Simulation summary

NiPdTeO6 (P42nm) by r2SCAN+U => highest spin moment in any atom-centred sphere 1.65 μ_B, energy difference E_non-AM − EAM between the most stable non-altermagnetic and altermagnetic orders -1.6 meV per magnetic atom
Ag3Mg2SbO6 (No. 151) by r2SCAN meta-GGA => oxygen 2p occupation number per atom 5.2, mean energy of the filled oxygen 2p states measured from the valence band edge -3.33 eV
Y2B5 (No. 14) by r2SCAN meta-GGA => reflectance at 450 nm 40 %, reflectance at 550 nm 42 %, reflectance at 633 nm 44 %, reflectance at 650 nm 44 %
Zr2Co2Ga (No. 15) by r2SCAN meta-GGA => density of states at the Fermi energy 0.55 per eV per atom